Calculated properties

| Formula | System | Theory | Remark | out-of-plane 2D polarization (positive upward) [pC/m] |
|---|---|---|---|---|
| monolayer CuInP<sub>2</sub>S<sub>6</sub> in the CuInP<sub>2</sub>S<sub>6</sub>-type structure | -2% equibiaxial strain, geometry optimization from a polar initial guess, dipole moment upward | PBEsol in Quantum ESPRESSO on VASP's geometries | not checked against measurements | 3.600 |